Simulation summary

Formula; Symmetry; System; Theory; Result
hexagonal HfZr2N3; P-6m2; W_Hf, with 25% tungsten; DFT (r2SCAN); average DOS within approximately ±0.4 eV of the Fermi level 0.284 states/eV per atom
orthorhombic TaMo2ReS8; Pmm2; neutral Mo_i, supercell size: 24 atoms, reference: pure elements; MACE-MPA-0+D3(BJ) (machine-learned potential); formation enthalpy 0.22 eV